1. tetragonal BaAg<sub>2</sub>Ga<sub>2</sub> intermetallic (I4/mmm, #139): r2SCAN minimum Ga–Ga interatomic distance 2.55 angstrom, shortest Ag–Ga bond length 2.71 angstrom, shortest Ba–Ag bond length 3.47 angstrom
2. tetragonal La<sub>3</sub>AgGa<sub>2</sub> intermetallic (P4/mmm, #123): r2SCAN G 22.9 GPa, E 60.1 GPa, Poisson coefficient 0.32, D<sub>calc</sub> 6.78 g/cm3, incompressibility K 54.2 GPa, A^U 0.92
3. orthorhombic radium palladium oxide Ra<sub>2</sub>PdO<sub>3</sub> (Immm, #71): HSE06 calculated band gap 1.44 eV
4. rhombohedral SrCaAu<sub>4</sub>Zn<sub>2</sub> intermetallic (R-3m, #166): r2SCAN electric field gradient (EFG) V<sub>zz</sub> at strontium nuclei -4.20 ×10²¹ V/m², asymmetry parameter of the electric field gradient at Sr 0.00, size of the Sr NMR quadrupolar coupling C<sub>Q</sub> 31.0 MHz, frequency of the uppermost Sr NQR line 5.16 MHz, electric field gradient (EFG) V<sub>zz</sub> at calcium nuclei -1.42 ×10²¹ V/m², asymmetry parameter of the electric field gradient at Ca 0.00